First-principles data

We ran r2SCAN meta-GGA on MgPd3Pt2 (P-3m1) (on the lattice of MgPd3Ag2) and found that its mean density of states in a window of roughly ±0.2 eV centred on E_F is 0.850 states/eV per atom.
We ran r2SCANh on hexagonal cadmium selenide (+1.12% shear strain between [1-100] and [0001]) and found that its calculated band gap E_g is 1.63 eV. Experimentally, unstrained CdSe (α, P63mc) has a band gap of 1.74 eV (298 K).